## In2S3(001)/SiO2(001) (P43212) junction
r2SCAN+rVV10 results
shortest distance across: 2.03 Å
interface dipole: -1.34 eV

## SrTl(110)/V3Ge(110) junction
r2SCAN+rVV10 results
work of separation: 2.08 J/m²
shortest distance across: 2.74 Å
contact potential: -0.60 eV